[PBE0@PBE] CdMgO3Zn (Imm2), uniaxial [100] strain of -1.5%: calculated direct gap Eg,dir = 2.927 eV
[PBE0@PBE] BeCd4Zn3Te8 (Pm), +2% biaxial strain in the (100) plane: calculated direct gap Eg,dir = 2.496 eV